First-principles data

r2SCAN+rVV10 run on six-coordinate site of α-AlF3(01-12), ligand transfer F* + AlCl(CH3)2 → CH3* + AlFCl(CH3), which hands CH3 to a top Al atom (originally bonded to 6 F), 1.92 nm² surface cell finished: length of the new C-Al bond in the product = 1.95 Å